Crystal & Space group & Functional & Result \\
\hline
RbTlSiS3 & C2/m & r²SCAN+rVV10 & band gap pressure coefficient -129 meV/GPa; theoretical volumetric deformation potential of the energy gap 2.60 eV; theoretical logarithmic volume derivative of the minimum direct bandgap 2.76 eV; incompressibility K 20.1 GPa \\
Ca₂CoO₆W & C2/m & r²SCAN+U & band gap pressure coefficient -21.8 meV/GPa; theoretical volumetric deformation potential of the energy gap 3.31 eV; theoretical logarithmic volume derivative of the minimum direct bandgap 2.59 eV; fractional change in magnetic moment per fractional change in volume 0.01; incompressibility K 152 GPa \\